DFT results

Formula & Symmetry & Case & Method & Remark & Result \\
\hline
HgGeSe$_{2}$ & Pmn2$_{1}$ & (001)-plane biaxial strain: -1.2% & GGA-PBE & doubtful: it relaxed to a cell whose proportions differ from the given one's by over 8% & energy relative to the unstrained structure 1.247 meV per atom; average in-plane stress (tensile positive) -0.515 GPa \\
BaSrZr$_{2}$O$_{6}$ & Amm2 & (100)-plane biaxial strain: +0.8% & rigid-ion Morse (force field) & doubtful & energy relative to the unstrained structure 2.480 meV per atom; average in-plane stress (tensile positive) 3.301 GPa \\
Li$_{4}$NiPdAs$_{4}$ & C2/m & (001)-plane biaxial strain: +0.5% & PET-OMAD-S (machine-learned potential) & - & energy relative to the unstrained structure 0.335 meV per atom; average in-plane stress (tensile positive) 0.624 GPa \\
Li$_{2}$HOCl & Pnma & (001) in-plane biaxial strain of +2.4%, no out-of-plane cell relaxation & PET-OMAD-S (machine-learned potential) & - & energy relative to the unstrained structure 2.835 meV per atom; average in-plane stress (tensile positive) 1.252 GPa \\
CrNiSe$_{2}$ & P$\bar{3}$m1 & uniaxially strained by +1.6% along [1$\bar{1}$00], zero transverse strain & PET-OMat-S (machine-learned potential) & - & energy relative to the unstrained structure 1.841 meV per atom; uniaxial stress (tension positive) 2.188 GPa \\
Cu$_{12}$Sn$_{2}$SiGe & Fmm2 & (010)-plane biaxial strain: -1% & GGA-PBE & doubtful & energy relative to the unstrained structure 1.375 meV per atom \\
SrCu2O2 & I41/amd & +3% biaxial strain in the (001) plane & PET-OMat-S (machine-learned potential) & - & energy relative to the unstrained structure 6.900 meV per atom; average in-plane stress (tensile positive) 2.282 GPa \\
CoNiGeSi & P2$_{1}$ & (010)-plane biaxial strain: -0.5% & SevenNet-0 (machine-learned potential) & - & energy relative to the unstrained structure 0.389 meV per atom; average in-plane stress (tensile positive) -1.053 GPa \\